Computed values

r2SCAN+rVV10 gives 4H-PbI2 (P63mc) a r2SCAN Boltzmann-transport lattice thermal conductivity κl along the best-conducting direction at room temperature of 0.86 W/(m K).
r²SCAN gives scheelite-type AsLuO₄ a r2SCAN Boltzmann-transport lattice thermal conductivity κl along the best-conducting direction at room temperature of 10.41 W/(m K).